Calculated properties

Q: What does binary-encounter-Bethe (BEB) theory on Hartree-Fock orbitals with an ωB97M-V threshold give for gaseous TaF5(py) (name: pentafluoro(pyridine)tantalum) (remark: not checked against measurements; Hartree-Fock's electronic state may differ from DFT's)?
A: The electron-impact total ionization cross section (TICS) at 100 eV is 17.9 Å², the electron-impact total ionization cross section (TICS) at 200 eV is 15.8 Å², the electron-impact total ionization cross section (TICS) at 500 eV is 10.1 Å² and the electron-impact total ionization cross section (TICS) at 1000 eV is 6.38 Å².

Task: estimate the PBEsol ΔSCF on HSE06 geometries result for a Si atom (bonded to 1 F at 1.59 Å, 1 O at 1.62 Å and 2 Si at 2.32 to 2.33 Å; bonded to the added F; 1.3 Å into the Si from the interface) at a Si dangling bond (backed by two Si and one O) with added F (charge 0; 0.7 Å into the Si from the interface) in a stack of (001)Si/SiO2 structure (remark: atoms' shifts narrowly missed their lab check; one small model of the interface; the frozen core made Si's shifts 12% too large in test molecules).
Answer: Si 2p BE shift (zero at the mean line inside defect-free Si) 1.63 eV, Si 2p initial-state shift with respect to the average binding energy in the interior of the silicon without the defect 0.87 eV and Si 2p BE shift due to core-hole screening, relative to the mean line inside the Si in the absence of the defect 0.76 eV

Task: estimate the DFT-HSE06 result for an As dangling bond (backed by two Ga and one Al) near the interface of Al2O3 on As-terminated GaAs(001) (1.0 Å into the GaAs from interface 2, the lower As-terminated (001) face of GaAs against Al2O3, Fermi level at the VBM of GaAs, against H2 molecules) (remark: one site in one model; not checked against measurements).
Answer: formation energy of the defect in charge state +1 relative to the same site passivated by hydrogen -1.07 eV and formation energy of the defect in charge state -1 relative to the same site passivated by hydrogen 1.11 eV

Q: What does LAK on r2SCAN geometries give for a Zn atom (bonded to 4 O; 3.66 Å from the defect) at interstitial H (charge -1; as H on metal; nearest metals In at 2.1 Å, In at 2.2 Å, In at 2.2 Å, In at 2.9 Å and Zn at 2.9 Å) in amorphous In-Ga-Zn oxide (In:Ga:Zn = 5:1:6) (remark: such values missed their lab check; a learned potential made the glass; usually not the lowest form at this charge)?
A: The C_Q (e²qQ/h) of ⁶⁷Zn is -13.5 MHz.

Task: estimate the r2SCAN + Boltzmann transport with electron-phonon scattering result for Ti2GaC MAX phase (remark: this method missed its lab check on Hall coefficients for a constant mean free path; so anisotropic that a polycrystal's value can lie far from the mean).
Answer: low-field ordinary Hall constant at 295 K for a field applied along the a direction (positive if hole-like) 0.801 ×10⁻¹⁰ m³/C, low-field ordinary Hall coefficient RH at 295 K for B ∥ c 1.93 ×10⁻¹⁰ m³/C, ordinary RH at 295 K (low-field limit, directional average, negative if electron-like) 1.18 ×10⁻¹⁰ m³/C and phonon-limited Hall mobility at 295 K from direction-averaged transport coefficients 8.2 cm²/Vs

Q: What does harmonic transition-state theory on RPBE//rev-vdW-DF2 give for the reaction CH2NH* → CH2* + NH* on Si-terminated tetragonal MoSi2(112) (remark: the surface itself rearranges)?
A: The log10(kf/s⁻¹) at 200 °C is -1.0, the log10(kf/s⁻¹) at 300 °C is 1.5, the log10(kf/s⁻¹) at 400 °C is 3.3, the lg(k_rev/s⁻¹) at 300 °C, site-normalised, unit coverages is -2.9 and the log₁₀ of the surface reaction probability per collision from the gas phase at 300 °C is -6.8.

Task: estimate the r2SCAN+rVV10 result for Mo4 cluster on Ru(0001) (putative global minimum, unreacted with the surface) (remark: this method missed its lab check).
Answer: energy gain per atom on clustering of isolated adatoms (positive if clustering is favorable) -0.01 eV, adatom detachment energy (one atom, final state an isolated adatom) 0.02 eV, energy per atom relative to the bulk metal 0.95 eV, E_bind per atom, free-atom reference (positive = stable) 5.04 eV and splitting energy into 2-atom + 2-atom adsorbed clusters 0.38 eV

Q: What does RPBE//r2SCAN+rVV10 give for the reaction O-H* + SiH(NMe2)3 → O-Si(NMe2)3* + H2 (first ligand exchange) on amorphous SiO2 with 4.1 OH per nm² (1.45 nm² cell) (remark: r2SCAN+rVV10 missed its lab check on barriers; one patch of a glass that a learned potential made)?
A: The intrinsic activation energy (adsorbed state to transition state) is 1.81 eV, the TS energy relative to isolated reactants is 1.98 eV and the activation barrier for the reverse reaction, starting from the adsorbed products is 1.99 eV.

Task: estimate the DFT-r2SCAN result for a Ga atom (bonded to 5 O; 2.50 Å from the defect) at interstitial H (charge +1; as a hydroxyl; nearest metals Zn at 2.4 Å, Ga at 2.5 Å, Zn at 2.7 Å, Zn at 2.7 Å and Zn at 2.7 Å) in amorphous indium gallium zinc oxide with an atomic ratio of In:Ga:Zn = 1:1:4 (remark: such values missed their lab check; a learned potential made the glass; includes a lasting rearrangement of the glass).
Answer: ⁷¹Ga quadrupolar coupling constant C_Q 14.9 MHz and electric field gradient asymmetry parameter 0.51

Q: What does rev-vdW-DF2//r2SCAN+rVV10 give for the etch step *HfCl2 + *O + HF(g) + HF(g) → *HfCl2-F + *O-H + HF(g) (HF splitting its H-F bond over HfCl2 and O, with a second HF as the proton's relay) on monoclinic HfO2(-111) chlorinated to 2.3 terminal and 6.9 bridging Cl per square nanometre (at a site where one Hf atom starts bonded to O at 1.98, O at 2.03, O at 2.06, O at 2.17, O at 2.31, Cl at 2.42, Cl at 2.73 Å, 1.31 nm² cell) (remark: not checked against measurements; includes the strain of a crowded layer)?
A: The joint adsorption energy of both molecules prior to reaction, with negative values for bound states is -0.68 eV, the ΔE (separated reactants → separated products) is 0.73 eV, the minimum ΔE_rxn over the sites sampled (separated reactants → separated products) is -0.99 eV and the energy change from the separated reactants to the products as adsorbed, desorption not included is 0.12 eV.

Task: estimate the rev-vdW-DF2//r2SCAN+rVV10 result for the reaction S-H* + SiMe3(NMe2) → S-SiMe3* + HNMe2 (first ligand exchange) on zinc-blende ZnS(110), with one H2S for each top Zn, a third of them split into SH and H (in-plane supercell area 1.22 nm²) (remark: not checked against measurements; the reference surface relaxed to a lower form).
Answer: adsorption energy before reaction (negative if bound) -0.42 eV, energy of the separated products relative to the separated reactants 1.29 eV, reaction energy for the lowest-energy site found, between separated reactants and separated products -0.41 eV, E_rxn with the gaseous product still adsorbed, relative to the separated reactants 0.88 eV and product desorption energy 0.42 eV

Task: estimate the PBE0-D3(BJ) result for the gas-phase reaction SeMeEt → SeMe + Et.
Answer: reaction enthalpy for bond cleavage at 298 K 249.5 kJ mol⁻¹ and entropy of reaction, ΔS_rxn (T = 298 K, P = 1 bar) 170 J/(mol K)

Q: What does rev-vdW-DF2 give for MoO2Cl2 adsorbed on Cl-precovered Mo(110) with 8.0 Cl atoms per nm² (slab cell with a surface area of 1.12 nm²) (remark: this method missed its lab check on clean surfaces; the layer rearranges into a higher form than its reference, and a lower one may exist; it may split as it lands)?
A: The ΔΔE_ads vs. clean surface (positive = weaker binding) is 3.47 eV.

Task: estimate the DFT-r2SCAN result for an O atom (bonded to 1 Ga and 2 Zn; 3.23 Å from the defect) at an O vacancy (charge 0; the missing O was bonded to 1 In, 1 Ga and 1 Zn; nearest metals Ga at 1.5 Å, In at 1.9 Å, Zn at 2.5 Å, Ga at 3.4 Å and Zn at 3.5 Å) in amorphous indium gallium zinc oxide with an atomic ratio of In:Ga:Zn = 2:1:1 (remark: such values missed their lab check; a learned potential made the glass).
Answer: electric quadrupole coupling constant C_Q of the O-17 nucleus 4.30 MHz and electric field gradient asymmetry parameter 0.63

Task: estimate the r2SCAN+rVV10 on rescaled rev-vdW-DF2 geometries result for the γ-TiAl(110) slab with one S-for-Al substitution 5.5 Å from its Al-terminated surface (reference cell for Miller indices: 4 atoms) (remark: the same calculation in rev-vdW-DF2 missed its lab check on pure metals; the slab may have a lower magnetic state).
Answer: energy to replace one aluminum atom with sulfur, using gaseous H2S minus H2 as the source and solid aluminum as the sink 0.38 eV

Task: estimate the DFT-HSE06 result for ScAuAl (P-62c, no. 190) (r2SCAN-relaxed structure).
Answer: ρ₀λ product along a (constant mean free path approximation) 41.3 ×10⁻¹⁶ Ω m², product of bulk resistivity and electron mean free path for current along c, with constant mean free path 17.9 ×10⁻¹⁶ Ω m² and resistivity-mean free path product ρλ in the constant-λ approximation (from the orientationally averaged conductivity) 28.7 ×10⁻¹⁶ Ω m²